First-principles data

Tl$_{5}$Hg$_{2}$I$_{4}$Br$_{5}$ in I4/mcm was studied in r²SCAN+rVV10, where its computed E$_{g}$ (direct) equals 2.35 eV and its computed band gap in the presence of spin-orbit coupling equals 2.16 eV.